First-principles data

| compound | case | method | remark | result |
|---|---|---|---|---|
| a free-standing (101) film of 3 cation layers cut from tetragonal (P42/nmc) Hf0.5Zr0.5O2 | indexed on a 3.6 × 3.6 × 5.2 Å cell, Hf and Zr in alternate planes, with 4 H2O taken up on each face per 45 Å² cell | r²SCAN+rVV10 | not checked against measurements; it may have no barrier to the lower form; sensitive to the arrangement of H; only metastable | interlayer relaxation between cation layers 1 and 2 relative to the bulk (numbered from the surface with the higher vacuum level) 1.7 %; interlayer relaxation between cation layers 2 and 3 relative to the bulk (numbered from the surface with the higher vacuum level) 1.8 % |
| Cl-for-Si substitution at the (011) twin boundary of C54-TiSi2 | 0.88 solute atoms per nm², with a the shortest axis and c the longest | r²SCAN | not checked against measurements | segregation energy from the same sort of site in bulk TiSi2 (negative if bound) at the most stable site -0.11 eV |
| wurtzite Al0.67Sc0.33N alloyed with Y at 8.33% of the cation sites | (0001) film at +1% biaxial strain, one quasi-random Al28Sc16Y4N48 cell, uniform polarization reversal through the layered hexagonal structure | HSE06 on r²SCAN+rVV10 geometries | - | calculated bandgap energy (at the transition state) 2.2 eV |
| the gas-phase dissociation NtBu → tBu + N | parent molecule: tert-butylnitrene | CCSD(T)//ωB97X-D3(BJ) | not checked against measurements | energy required to break the bond at T = 0 K 2.99 eV |